DFT results

hybrid DFT (HSE06) run on LaHf2Zn3In6 in C2/m finished: formation energy from the elements = -0.27 eV atom⁻¹
OFR2 run on TiMo5Ir2 in P-4m2 (remark: doubtful: it includes the strain energy of another functional's geometry) finished: formation energy from the elements = -0.24 eV atom⁻¹
hybrid DFT (HSE06) run on hexagonal Na2LiBi in P63/mmc, on the lattice of Na2LiSb finished: computed minimum direct band gap = 0.605 eV
r2SCAN+rVV10 run on trigonal VSnS3Te in P3m1 finished: computed band gap = 0.00 eV